DFT results

## amorphous InGaZnO4 with 6.9 OH per nm², band of the Ga-O stretch of O bonded to Ga, In and Zn (mixed with the Zn-O stretch of O bonded to two Ga and two Zn; one mode per cell) at the reacting site before the step O-H* + O-ZnEt* → (O)2Zn* + C2H6 (earlier: ZnEt2 binds at O-H and loses Et as C2H6), 1.2 nm² cell
rev-vdW-DF2 results
remark: one small patch, and a learned potential made the glass
mean length of the bonds involved in the stretch: 1.914 Å